Computed values

We ran r²SCAN on YFe2Ga (space group Pmma) and found that its elastic constant C44 is 58.5 GPa, its elastic constant C55 is 33.3 GPa and its elastic constant C66 is 76.8 GPa.
We ran r²SCAN on NpAsS (space group P2_1/m) and found that its elastic constant C46 is 1.1 GPa.